First-principles data

Br2Cd2Cl4KRb in I4/mmm by PBEsol (remark: doubtful: the cell and its end members may not have kept one structure) -> mixing energy relative to KCdCl2Br and RbCdCl2Br in the P4/mmm structure 0.095 meV/atom